Computed values

Calculations on TaWGe2Si2 (Amm2) with MACE-MPA-0 (machine-learned potential) yield a lowest q = 0 optical phonon frequency ν_opt (minus sign if imaginary) of 113.3 cm-1.
Calculations on the (001) surface of β-TaNO (P21/c) (10.3 Å film) with PBE yield an electron affinity of 5.06 eV.
With rVV10, we obtain for the (11-20) surface of B2NP (R3m) (4.3 Å film) (remark: doubtful: it includes the strain energy of another functional's geometry) a specific surface energy of 1.07 J/m2.
With r2SCAN, we obtain for Mg2ZnO3 (P21/m) a K0 of 175 GPa.
Calculations on the (110) surface of WMo2 (I4/mmm) (6.7 Å film) with optB88-vdW yield an electron work function of 5.07 eV.
With r2SCAN+rVV10, we obtain for a sheet of HfPt2S6 (C2/m) (1 layer) an E_vac − E_VBM of 6.36 eV.
Calculations on Pb substituting for Cu in delafossite CuInO₂ (substitution level 1/7) with vdW-DF2 (remark: doubtful: it includes the strain energy of another functional's geometry) yield a substitution energy of 0.52 eV.
With r2SCAN, we obtain for the (11-20) surface plane of R8 Sn (R-3) (18.3 Å film with H-terminated surfaces) (remark: doubtful) an electron work function of 4.31 eV.
With r2SCAN, we obtain for a neutral vanadium-on-Si antisite (site 1 of 2) in VTi₃Si₄ (vanadium titanium silicide) (Pmmm) (32-atom simulation cell, with respect to the elemental phases) an E_f of 0.33 eV.
Calculations on a two-dimensional (2D) nanosheet of Bi₂Br₃I₃ with HSE06@PBE yield a calculated energy band gap of 3.45 eV.
Measurements on SnSe2 (P-3m1) find an electron affinity of 5.18 eV (n-type). Calculations on a two-dimensional (2D) nanosheet of CdI2-type SnSe₂ (5-layer) with PBE0@PBE yield an electron affinity of 4.86 eV.
With WC, we obtain for N substituting for C (next to 6 Nb) in Hf3Nb3Al2C4 (P-3m1) (1 in 12) (remark: doubtful: it includes the strain energy of another functional's geometry) a substitution energy of -1.29 eV.
With PBE, we obtain for Be2Ge2As3P (Pm) a mean nearest-neighbour (NN) distance of arsenic for a coordination number of 4 of 2.402 Å and a mean nearest-neighbour (NN) distance of phosphorus for a coordination number of 4 of 2.240 Å.
Calculations on N substituting for O (next to 1 Al and 1 Ta) in Pb₂AlTaO₆ (lead aluminum tantalum oxide) (P4/mmm) (substitution level 1/18) with SevenNet-l3i5 (machine-learned potential) yield a substitution energy of 4.49 eV.
With PBE, we obtain for the (001) surface plane of Al₂Cu intermetallic (Immm) (slab thickness = 4.1 Å) (remark: doubtful: it includes the strain energy of another functional's geometry) a specific surface energy of 1.00 J/m2.
With PET-OMat-S (machine-learned potential), we obtain for a neutral Ag vacancy (site 1 of 4) in AgAl intermetallic (P3m1) (in the silver-rich limit, using a cell of 32 atoms) an E_f of 0.77 eV.
With PBEsol, we obtain for a (001) slab of Rh₂Al₉ intermetallic (ca. 9 Å thick, outermost aluminum exchanged for platinum) a mean distance to the closest neighbouring atom of 2.420 Å, an out-of-plane distance between the outermost atoms of 6.964 Å and a distance from a substituted site to the nearest host atom in the film of 2.397 Å.
With MACE-MPA-0 (machine-learned potential), we obtain for PtCu₅ intermetallic (Cmmm) a K0 of 147 GPa.
Calculations on a neutral Ti vacancy in ZrTiN2 (Pmmn) (32-atom cell, from the pure elements) with r2SCAN+rVV10 (remark: doubtful: it includes the strain energy of another functional's geometry) yield an E_f of 3.30 eV.
With LDA, we obtain for the (11-20) surface plane of TaNbN₂ (tantalum niobium nitride) (P-6m2) (slab thickness = 7.3 Å) a near-Fermi-level density of states (DOS, window half-width ≈ 0.2 eV) of 0.509 states/eV per atom.
With PBEsol, we obtain for Sb substituting for Se in Bi₂O₂Se (I4/mmm) (substitution level 1/5) a calculated energy gap between occupied and unoccupied states of 0.000 eV.
Calculations on a sheet of WSSe (R3m) (3 layers) with PBE+D3(BJ) yield a mean distance to the closest neighbouring atom of 2.453 Å, an out-of-plane distance between the outermost atoms of 15.67 Å and a mean interlayer spacing ⟨d⟩ of 6.203 Å.
Calculations on the (001) surface plane of β-FeB (slab thickness = 7.9 Å) with PET-OMat-S (machine-learned potential) yield a specific surface energy of 2.84 J/m2.
Calculations on a (110) slab of AlAs (aluminum arsenide) (ca. 14 Å thick, outermost arsenic exchanged for phosphorus) with PBEsol yield a mean distance to the closest neighbouring atom of 2.408 Å, an out-of-plane distance between the outermost atoms of 12.18 Å and a distance from a substituted site to the nearest host atom in the film of 2.355 Å.
When Au (fcc, Fm-3m) is measured, the mean surface energy is 1.4 J/m² (solid surface tension). With EAM (force field), we obtain for the (001) surface plane of face-centered cubic Au (slab thickness = 6.1 Å) a specific surface energy of 0.92 J/m2.
With MS2, we obtain for the (11-20) surface plane of NbP (niobium phosphide) (P-6m2) (slab thickness = 9.9 Å) (remark: doubtful: it includes the strain energy of another functional's geometry) a specific surface energy of 2.58 J/m2.
Calculations on a (0001) film of SiO2 (about 7 Å thick, with S for the outermost O) with PBEsol yield an electron affinity of 4.36 eV.
Calculations on a neutral Si vacancy in Li₂Si (lithium silicide) (R-3m) (calculated in a cell of 24 atoms) with r2SCAN yield a near-Fermi-level density of states (DOS, window half-width ≈ 0.4 eV) of 0.251 states/eV per atom.
Calculations on In substituting for Cd in AuCdSn₂ intermetallic (P-3m1) (substitution level 1/9) with MACE-MPA-0 (machine-learned potential) yield a substitution energy of 0.10 eV.
Calculations on the (100) surface plane of SnSiO₄ (P-42₁m) (slab thickness = 6.8 Å) with LDA yield an electron affinity of 6.11 eV.
With PBEsol, we obtain for the (100) surface plane of Li₂CaGeO₄ (I-42m) (slab thickness = 10.3 Å) an electron affinity of 3.45 eV.
With PBEsol, we obtain for LaYTa₂O₈ (lanthanum yttrium tantalum oxide) (P2) a hole conductivity effective mass (directional harmonic mean) of 2.071 m0.